{"compound": "wurtzite AlN", "system": "C–Mg complex (CN–MgAl), charge 0, spin 1, about Cs symmetry, nucleus: N with 3 Al at 1.84 to 1.87 Å and 1 Mg at 1.99 Å, 3.33 Å from the atom with the most spin, mean of 2 alike", "method": "r²SCAN on HSE06 geometries", "remark": "the ground state is unsure; in a test radical the isotropic part was over 25% off the all-electron value", "isotropic hyperfine parameter A_iso of ¹⁴N [MHz]": 2.16, "dipolar hyperfine coupling T of ¹⁴N (A∥ = A_iso + 2T) [MHz]": 1.34}
{"compound": "β-Si3N4", "system": "C–Hf complex (CSi–HfSi), charge +1, spin 1/2, about C1 symmetry, nucleus: N with 3 Si at 1.74 to 1.75 Å, 2.89 Å from the atom with the most spin", "method": "DFT-HSE06", "isotropic hyperfine parameter A_iso of ¹⁴N [MHz]": 4.26, "dipolar hyperfine coupling T of ¹⁴N (A∥ = A_iso + 2T) [MHz]": 2.74, "¹⁴N nuclear quadrupole coupling constant [MHz]": -1.96, "asymmetry parameter of the electric-field-gradient (EFG) tensor": 0.21, "Voronoi spin population of the atom [electrons]": 0.046, "site-projected net spin of s character (PAW sphere) [electrons]": 0.002}
{"compound": "BN", "space_group": "F-43m", "system": "C on B's site next to S on N's site, charge +1, spin 1/2, about C3v symmetry, nucleus: N with 4 B at 1.54 to 1.56 Å, 3.68 Å from the atom with the most spin, mean of 3 alike", "method": "DD-PBE0 on HSE06 geometries", "isotropic hyperfine parameter A_iso of ¹⁴N [MHz]": 5.27, "dipolar hyperfine coupling T of ¹⁴N (A∥ = A_iso + 2T) [MHz]": 0.26, "¹⁴N nuclear quadrupole coupling constant [MHz]": -0.14, "Voronoi spin population of the atom [electrons]": 0.005}
{"compound": "wurtzite GaN", "space_group": "P63mc", "system": "Mo on Ga's site, charge +1, spin 1, about C3v symmetry, nucleus: N with 3 Ga at 1.98 Å and 1 Mo at 2.02 Å, 2.02 Å from the atom with the most spin", "method": "PBEsol on HSE06 geometries", "isotropic hyperfine parameter A_iso of ¹⁴N [MHz]": -2.37, "dipolar hyperfine coupling T of ¹⁴N (A∥ = A_iso + 2T) [MHz]": -0.96, "¹⁴N nuclear quadrupole coupling constant [MHz]": -0.31, "Voronoi spin population of the atom [electrons]": 0.084}
{"compound": "Si2N2O", "space_group": "Cmc21", "system": "B on Si's site next to C on N's site, charge -1, spin 1/2, about C1 symmetry, nucleus: N with 3 Si at 1.72 to 1.73 Å, 2.83 Å from the atom with the most spin", "method": "r²SCAN on HSE06 geometries", "remark": "in a test radical the isotropic part was over 25% off the all-electron value", "isotropic hyperfine parameter A_iso of ¹⁴N [MHz]": 8.69, "dipolar hyperfine coupling T of ¹⁴N (A∥ = A_iso + 2T) [MHz]": 1.61}